1. orthorhombic Mg2ZnSeS2 (Cmc2_1), F replacing S: r2SCAN with HSE06 band edges (remark: further charges may be stable) transition level above valence band (+1/-1) 2.92 eV, transition level below conduction band (+1/-1) 0.89 eV
2. monoclinic Ag2HgSnTe3S (Cm), La replacing Hg: DD-RSH-CAM transition level above valence band (+1/0) 0.64 eV, transition level below conduction band (+1/0) 0.00 eV
3. monoclinic KHfS2F (P2_1/m), Ba replacing K: hybrid DFT (HSE06) transition level above valence band (+1/0) 2.67 eV, transition level below conduction band (+1/0) 0.08 eV
4. monoclinic HfO2 (P21/c), La on Hf's site next to W on Hf's site: hybrid DFT (HSE06) transition level above valence band (-1/-2) 5.03 eV, transition level below conduction band (-1/-2) 0.66 eV
5. pretulite (scandium(III) phosphate), C replacing O: r2SCAN with HSE06 band edges (remark: further charges may be stable) transition level above valence band (+4/+2) 1.81 eV, transition level below conduction band (+4/+2) 4.89 eV, transition level above valence band (+2/+1) 1.92 eV, transition level below conduction band (+2/+1) 4.77 eV, transition level above valence band (+1/0) 2.57 eV, transition level below conduction band (+1/0) 4.12 eV
6. tetragonal Ba3InSe4Br (I4/mcm), H interstitial: hybrid DFT (HSE06) transition level above valence band (+1/-1) 2.01 eV, transition level below conduction band (+1/-1) 1.14 eV
7. orthorhombic cobalt sulfoantimonide (CoSbS) (Pbca), As replacing S: r2SCAN with HSE06 band edges transition level above valence band (0/-1) 0.01 eV, transition level below conduction band (0/-1) 0.99 eV
8. orthorhombic ordered In0.2Al0.8Sb (Imm2), Mg replacing In: hybrid DFT (HSE06) transition level above valence band (0/-1) 0.03 eV, transition level below conduction band (0/-1) 1.57 eV
9. diamond cubic elemental silicon (Fd-3m), Al–In defect pair (Al_Si–In_Si): DFT (r2SCAN) transition level above valence band (0/-1) 0.38 eV, transition level above valence band (-1/-2) 0.91 eV
10. MgZn3Se4 (I-42m), interstitial Se: r2SCAN with HSE06 band edges transition level above valence band (+2/+1) 0.19 eV, transition level below conduction band (+2/+1) 2.49 eV, transition level above valence band (+1/0) 0.39 eV, transition level below conduction band (+1/0) 2.28 eV
11. cubic Sr6SnO8 (Fm-3m), Sn-on-Sr antisite: DD-RSH-CAM (remark: further charges may be stable) transition level above valence band (+2/0) 3.66 eV, transition level below conduction band (+2/0) 2.03 eV
12. orthorhombic Cs2RbInP2 (Ibam), vacancy on the In sublattice: r2SCAN+rVV10 with HSE06 band edges transition level above valence band (+3/+2) 0.12 eV, transition level below conduction band (+3/+2) 1.44 eV, transition level above valence band (+2/+1) 0.56 eV, transition level below conduction band (+2/+1) 1.00 eV, transition level above valence band (-2/-3) 1.41 eV, transition level below conduction band (-2/-3) 0.15 eV
13. tetragonal Al2SiTe (I-42d), Te-on-Si antisite: r2SCAN+rVV10 with HSE06 band edges (remark: further charges may be stable) transition level above valence band (+2/+1) 1.44 eV, transition level below conduction band (+2/+1) 0.14 eV, transition level above valence band (+1/0) 1.55 eV, transition level below conduction band (+1/0) 0.03 eV
14. B8 magnesium telluride, F replacing Te: r2SCAN+rVV10 with HSE06 band edges transition level above valence band (+1/0) 1.50 eV, transition level below conduction band (+1/0) 0.01 eV
15. orthorhombic BaCl2·H2O (Pnma), Cl self-interstitial: r2SCAN with HSE06 band edges transition level above valence band (+1/-1) 1.89 eV, transition level below conduction band (+1/-1) 4.72 eV
16. monoclinic SrCa5S6 (C2/m), S self-interstitial: hybrid DFT (HSE06) transition level above valence band (+1/0) 0.35 eV, transition level below conduction band (+1/0) 3.08 eV